Computed values

Crystal, Symmetry, Case, Functional, Result
La2Ru, I4/mmm, (1 0 5) surface, r2SCAN+rVV10, work function 2.52 eV
Tm6Ni16Si7, Fm-3m, -, r²SCAN, density 9.20 g/cm³; energy above competing phases 3 meV/atom; states at Fermi level 0.66 per eV per atom
MoAl3, Immm, (112) surface, r²SCAN, surface energy 1.18 J/m²
PbHg6Al8Te20, I-4, -, r²SCAN, density 5.89 g/cm³; energy above competing phases 31 meV/atom; cohesive energy 2.68 eV/atom